Computed values

Calculations on MnC₂O₅ [C2, #5] with DFT (PBE) yield a maximum on-site magnetic moment of 3.98 μB, a μ_0M_s of 0.00 T and a magnetic energy difference ΔE = E_other − EFM (lowest-energy other order) of -10 meV per magnetic atom.
Calculations on CoFe₂O₂F₄ [P2₁/c, #14] with r2SCAN+U yield a formation energy of -2.17 eV per atom.